DFT results

hybrid DFT (HSE06) predicts that the complex formed by a strontium-for-zirconium substitution and a tantalum-for-zirconium substitution in monoclinic ZrO2 (energetically preferred configuration in each charge state) (remark: the supercell may bias an open shell's anisotropy; not checked against measurements) has a lowest principal value of the elastic dipole tensor for q = -2, EF = E_VBM (positive = expansive) of 6.3 eV, a middle eigenvalue of the elastic dipole tensor, charge state -2, EF at the valence band maximum (positive for lattice expansion) of 13.6 eV and a maximum principal elastic dipole, charge -2, EF − E_VBM = 0 (positive for expansion) of 20.8 eV.
hybrid DFT (HSE06) predicts that the complex formed by a niobium-for-hafnium substitution and a silicon-for-hafnium substitution in monoclinic HfO2 (energetically preferred configuration in each charge state) (remark: the supercell may bias an open shell's anisotropy; not checked against measurements) has a P_min (q = 0), lowest principal value of the elastic dipole tensor Pij (P > 0 for expansion) of -19.1 eV, a middle principal value of the elastic dipole tensor Pij at q = 0 (positive = expands the crystal) of 1.0 eV and a maximum eigenvalue of the elastic dipole tensor Pij for q = 0 (positive = expansive) of 3.7 eV.